DFT results

SOGGA gives sulfur incorporated on the oxygen sublattice (S_{O}) (next to 1 Co) in Sr₄TiCoO₈ (#65) (on 1 of 16 sublattice sites) (remark: doubtful: it includes the strain energy of another functional's geometry) a substitutional energy of 2.4 eV.
SevenNet-l3i5 (machine-learned potential) predicts that Ti₅MoZn₄ (#123) has an arithmetic mean of the Voigt and Reuss shear moduli of 28.97 GPa, a Young's modulus E in the Hill approximation of 80.30 GPa, a stiffness matrix element C11 of 137.8 GPa, a stiffness matrix element C12 of 115.6 GPa, a stiffness matrix element C13 of 107.8 GPa and a stiffness matrix element C33 of 123.3 GPa.
DFT (PBEsol) predicts that In2SiO (Fdd2) (remark: doubtful: the average over energy may be far from the value at the Fermi level itself, and can even change the other way) has a density of electronic states g(E) within roughly 0.4 eV on either side of the Fermi level of 0.141 states/eV per atom.
HSE06+D3 gives BiSbS4 (Cm) a theoretical density of 5.275 g/cm^3, an average distance from each atom to its closest neighbor of 2.358 Å, a lattice parameter a of 15.50 Å, a unit-cell parameter b of 3.959 Å, a length of lattice vector c of 11.61 Å and a conventional unit cell angle β of 125.8 degrees.
DFT (PBEsol) gives Mg₉Zr₃Zn₂Cu₂₂ (#8) (dopants on nearby sites) a density of electronic states g(E) within roughly 0.4 eV on either side of the Fermi level of 0.409 states/eV per atom and a binding energy E_b of the defect pair (negative for attraction) of 0.106 eV.
r2SCAN meta-GGA gives lutetium incorporated on the molybdenum sublattice (Lu_{Mo}) in scheelite-type barium molybdate (#88) (on 1 of 4 sublattice sites) a net spin magnetisation per cell of 3 μB and a largest local spin magnetic moment μ_spin of 0.738 μB.
evGW0@r2SCAN predicts that zinc incorporated on the nickel sublattice (Zn_{Ni}) in CdI2-type nickel dioxide (16.7% Zn doping) has a calculated widest DOS gap near the Fermi level E_F of 1.155 eV and a calculated energy of the lowest unoccupied state relative to the highest occupied state of 0.763 eV.
r2SCAN+rVV10 predicts that ScIrCoB₂ (#119) has a density of electronic states g(E) within roughly 0.4 eV on either side of the Fermi level of 0.436 states/eV per atom.
WC gives Cd6Zn2S2AsSe5 (Pm) (close pair) (remark: doubtful: it includes the strain energy of another functional's geometry) a binding energy E_b of the defect pair (negative for attraction) of -0.285 eV.
DFT-LDA gives HfTa₂NbC₄(11-20) (#160) (4.8 Å slab) (remark: doubtful: it includes the strain energy of another functional's geometry) a surface energy per unit area of 4.1 J m-2.
HSE06 hybrid DFT gives Si substituting for Ga (next to 4 Sb) in Ga3AlAsSb3 (Pmm2) (1 in 12) a calculated widest DOS gap near the Fermi level E_F of 0.808 eV and a calculated energy of the lowest unoccupied state relative to the highest occupied state of 0.000 eV.
HSE06 hybrid DFT gives Zr₅RuFe₄(1 0 1) (#123) (12.4 Å slab) a net spin moment of 0.5 μ_B/atom.
r2SCAN meta-GGA predicts that UCoSn(10-10) (#189) (12.0 Å slab) (remark: doubtful) has a net spin moment of 0.7 μ_B/atom.
HSE06 hybrid DFT predicts that the (100) surface of Y2RhNiAl (Imm2) (6.2 Å film) has a calculated band gap E_g of 0.0 eV.
vdW-DF3-opt1 predicts that ScHfZnIn(1 1 0) (#99) (8.9 Å slab) (remark: doubtful: it includes the strain energy of another functional's geometry) has a surface energy per unit area of 1.5 J m-2.
r2SCAN meta-GGA predicts that a neutral Ga vacancy (10-fold site) in Mg6Ga5N (R-3c) (24-atom cell) has a mean outward relaxation of the nearest neighbours around the defect of -0.082 Å and a maximum host-atom displacement of 0.258 Å.
DFT (PBEsol) gives a neutral vacant magnesium site (Va_{Mg}) in MgCd₂HgTe₄ (#156) (relative to the pure elements, supercell of 32 atoms) a formation energy E_f of 3.4 eV.
DFT (PBEsol) predicts that MnCo₃Fe₆Ni₆ (#107) has an enthalpy of formation of 0.0 eV/atom.
HSE06 hybrid DFT gives ScIn₂Al₂N₅ (#8) a calculated widest DOS gap near the Fermi level E_F of 3.145 eV and a calculated energy of the lowest unoccupied state relative to the highest occupied state of 3.145 eV.
r2SCAN+rVV10 predicts that Ta3TiV2C6 (P3m1) has a density of electronic states g(E) within roughly 0.4 eV on either side of the Fermi level of 0.391 states/eV per atom.
DFT (PBEsol) predicts that iron incorporated on the vanadium sublattice (Fe_{V}) (next to 2 Al, 6 Cr and 6 V) in V₆Cr₅Al (#71) (16.7% Fe doping) has a density of electronic states g(E) within roughly 0.4 eV on either side of the Fermi level of 0.848 states/eV per atom.
GLLB-SC gives RbTlAu₂I₄ (#23) a calculated lowest direct band-gap energy E_dir of 4.143 eV.
HSE06@PBE predicts that a nanosheet of WMoSSe₃ (#6) (N = 2 layers) (remark: doubtful) has an ionization potential (IP) of 5.6 eV.
DFT (PBEsol) predicts that a neutral O interstitial in La8SiBi5 (I-4) (28-atom cell) has a density of electronic states g(E) within roughly 0.4 eV on either side of the Fermi level of 0.786 states/eV per atom.
HSE12s predicts that BaInTaO₅(1 1 0) (#15) (11.0 Å slab) (remark: doubtful: it includes the strain energy of another functional's geometry) has a surface energy per unit area of 0.8 J m-2.
r2SCAN meta-GGA gives a neutral vacant copper site (Va_{Cu}) in FrCuCl₃ (#15) (30 atoms/cell) a net spin magnetisation per cell of 7 μB and a largest local spin magnetic moment μ_spin of 0.783 μB.
DFT-LDA gives In₂AlSb₃(1 0 0) (#59) (7.5 Å slab) a density of electronic states g(E) within roughly 0.2 eV on either side of the Fermi level of 0.448 states/eV per atom.
HSE06 hybrid DFT predicts that a neutral Al-on-La antisite in La2Cu3ZnAl4 (P-4m2) (30-atom cell, from the pure elements) (remark: doubtful: it includes the strain energy of another functional's geometry) has a formation energy E_f of 3.3 eV.
r2SCAN meta-GGA predicts that Ag substituting for Ru in Ta6VRu (I4/mmm) (1 in 4) has a density of electronic states g(E) within roughly 0.4 eV on either side of the Fermi level of 0.928 states/eV per atom.
rev-vdW-DF2 gives Re substituting for Al in NiAs-type AlAs (P63/mmc) (1 in 36) (remark: doubtful) a substitutional energy of 2.0 eV.
r2SCAN meta-GGA gives ScAl₂N₃ (#8) a lattice parameter a of 11.67 Å, a unit-cell parameter b of 3.238 Å and a length of lattice vector c of 7.621 Å.
PET-OMAD-S (machine-learned potential) gives Zr₃SnN (#63) a B_0 of 132 GPa.